Computed values

Crystal & Space group & Case & Theory & Remark & Surface energy [J/m2] \\
\hline
Ca2Zr3O8 & C2/m & (100) surface, 10.5 Å film & rigid-ion Morse (force field) & - & 0.7 \\
ordered Ga0.25Al0.75P0.25Sb0.75(11-20) & R3m, #160 & 8.5 Å slab & HSE06 & doubtful: it includes the strain energy of another functional's geometry & 0.5 \\
Pb3Sn2SeTe4(100) & I4/mmm, #139 & 8.9 Å slab & LDA & - & 0.4 \\
Na2PtS2(010) & Immm, #71 & 6.6 Å slab & PET-OMat-S+D3(BJ) (machine-learned potential) & - & 0.6 \\
In2GaN3(10-10) & P-3m1, #164 & 11.1 Å slab & SevenNet-0 (machine-learned potential) & - & 1.0 \\
lithium indium diselenide(10-10) & R-3m, #166 & 6.7 Å slab & LDA & doubtful: it includes the strain energy of another functional's geometry & 0.6 \\
HfZrAg(100) & I4mm, #107 & 6.4 Å slab & r2SCAN+D3(BJ)-ATM+SOC & doubtful: it includes the strain energy of another functional's geometry & 2.1 \\
Ta2Mo3(0001) & R-3m, #166 & 18.5 Å slab & AM05 & doubtful: it includes the strain energy of another functional's geometry & 3.8 \\
Hf2ZnN & R-3m & (11-20) surface, 6.4 Å film & HSE06 & doubtful: it includes the strain energy of another functional's geometry & 2.1 \\
YGeS(100) & I4/mmm, #139 & 3.7 Å slab & vdW-DF3-opt2 & doubtful: it includes the strain energy of another functional's geometry & 1.0 \\
ordered ZnS0.4Te0.6(100) & I-4m2, #119 & 4.1 Å slab & r2SCAN & - & 0.3 \\
TaV5W4(110) & P4/mmm, #123 & 8.7 Å slab & r2SCAN & - & 3.0 \\
Y3Cu2Al(110) & P4/mmm, #123 & 7.3 Å slab & r2SCAN+D3(BJ)-ATM & - & 1.4 \\
MgPtIn & I4mm & (100) surface, 12.1 Å film & BEEF-vdW & doubtful: it includes the strain energy of another functional's geometry & 1.1 \\
BaCdO2(001) & Pnma, #62 & 6.0 Å slab & optB88-vdW & doubtful: it includes the strain energy of another functional's geometry & 1.2 \\
MgZrPtPd(110) & F-43m, #216 & 9.2 Å slab & PBEsol & - & 1.5 \\
melilite-type Ba2CuGe2O7(100) & - & 8.5 Å slab & SOGGA & doubtful: it includes the strain energy of another functional's geometry & 1.4 \\
NaNpCO5 & Pmn21 & (100) surface, 9.7 Å film & PET-OMat-S (machine-learned potential) & - & 0.8 \\
KAgF5(100) & C2/m, #12 & 12.7 Å slab & mBEEF & doubtful: it includes the strain energy of another functional's geometry & 0.2 \\
ZnAl3 & C2/m & (010) surface, 7.0 Å film & HSE06 & doubtful: it includes the strain energy of another functional's geometry & 0.9 \\
YSc2ZrSb2(100) & I4mm, #107 & 6.2 Å slab & SCAN+rVV10 & doubtful: it includes the strain energy of another functional's geometry & 1.3 \\
NiBiTe(100) & Pmn2_1, #31 & 11.9 Å slab & HSE06 & doubtful: it includes the strain energy of another functional's geometry & 0.6 \\
RhNi3Si2(010) & Pmc2_1, #26 & 13.8 Å slab & r2SCAN & - & 2.3 \\
AuCoS2(010) & P2/c, #13 & 13.2 Å slab & LDA & doubtful: it includes the strain energy of another functional's geometry & 1.0 \\
LiO3 & Imm2 & (100) surface, 4.1 Å film & r2SCAN & - & 0.4 \\
LaRhPtAl2(100) & P4/nmm, #129 & 8.7 Å slab & PET-MAD-S 1.6 (machine-learned potential) & - & 1.5 \\
FeCo3Pd3(100) & Imm2, #44 & 6.6 Å slab & PET-OMat-S (machine-learned potential) & - & 1.9 \\
Co2Si3(0001) & P-3m1, #164 & 13.9 Å slab & SevenNet-l3i5 (machine-learned potential) & - & 1.1 \\
Zr8CN2(001) & C2/m, #12 & 14.6 Å slab & vdW-DF2 & doubtful: it includes the strain energy of another functional's geometry & 1.5 \\
LaPdCd(10-10) & P-62m, #189 & 6.6 Å slab & vdW-DF-cx & doubtful: it includes the strain energy of another functional's geometry & 1.5 \\
CaHgSn & P63mc & (11-20) surface, 9.6 Å film & MS-B86bl & doubtful: it includes the strain energy of another functional's geometry & 0.7 \\
Ta11W(010) & Cmmm, #65 & 13.9 Å slab & PBEsol & - & 2.7 \\